Calculated properties

(0001)-cut slab of B4 (wurtzite, P63mc) ZnO with 6 cationic layers and vacuum on both sides, 2×2 supercell, 1 O²⁻ per 36 Å² cell moved from the −P face to the +P face; r²SCAN+rVV10 (remark: not checked against measurements); mean bond length in cation layer 1 (counted from the polarization's positive face): 1.988 Å; mean bond length in cation layer 2 (counted from the polarization's positive face): 1.978 Å; mean bond length in cation layer 3 (counted from the polarization's positive face): 1.972 Å; mean bond length in cation layer 4 (counted from the polarization's positive face): 1.971 Å; mean bond length in cation layer 5 (counted from the polarization's positive face): 1.970 Å; mean bond length in cation layer 6 (counted from the polarization's positive face): 1.899 Å